When a surface Cu atom (bonded to 9 Cu, and to Sc of the adsorbate; level with the adsorbate-free surface's top heavy atom) beside intact adsorbed ScCp3 on bare Cu(111) (coverage 1.14 per nm²) is calculated with RPBE ΔSCF on r2SCAN+rVV10 geometries (remark: its lab check passed, but had no case like this; partly dissociated, with a bond stretched by over 18%), the Cu 2p3/2 core-level binding energy (CLBE, Fermi-level reference, aligned to one measured peak) is 932.65 eV and the ΔBE(Cu 2p3/2) vs. the substrate peak is -0.16 eV.